DFT results

Q: What does r2SCAN give for Sr4Zn3Ga (Pmm2)?
A: The calculated electronic band gap is 0.0 eV.